First-principles data

r2SCAN gives the (100) surface of SrAu4ZnIn (I-4m2) (3.5 Å film) (remark: doubtful) a workfunction of 4.9 eV.
TASK gives a (101̄1)-oriented P₂SbSn₄ surface (R3̄m) (t_film = 10.5 Å) a workfunction of 4.4 eV.
r2SCAN gives the (001) surface of Hf2CrN3 (I4/mmm) (19.7 Å film) a workfunction of 2.1 eV.
LDA predicts that a (010)-oriented Ca₃Ga₂Ge₄ surface (C2/m) (t_film = 8.2 Å) (remark: doubtful: the cells may differ in a second way, such as a distortion that only some of them made, so their differences needn't come from the stated change) has a workfunction of 3.6 eV.
HSE06 predicts that a (100)-oriented Ta₄W surface (I4/m) (t_film = 3.6 Å) has a workfunction of 4.1 eV.
PBEsol predicts that a (010)-oriented AgBa surface (Pnma) (t_film = 7.3 Å) has a workfunction of 2.6 eV.
r2SCAN gives a (0001)-oriented Bi₃OSe₃ surface (P6₃/m) (t_film = 12.1 Å) a workfunction of 3.9 eV.
HSE06 gives a (110)-oriented Hf₄N₄V surface (I4/m) (t_film = 19.5 Å) a workfunction of 2.7 eV.
vdW-DF-C09 gives a (100)-oriented Ir₅V surface (Cmmm) (t_film = 5.7 Å) a workfunction of 5.0 eV.
r2SCAN predicts that a (101̄0)-oriented Cu₃Ni₆SbSn₂ surface (P3̄m1) (t_film = 3.6 Å) has a workfunction of 4.4 eV.
r2SCAN predicts that the (10-10) surface of TaW6 (R-3) (10.3 Å film) has a workfunction of 4.6 eV.
r2SCAN gives a (110)-oriented Ir₂TaZr surface (P4/mmm) (t_film = 6.3 Å) a workfunction of 4.1 eV.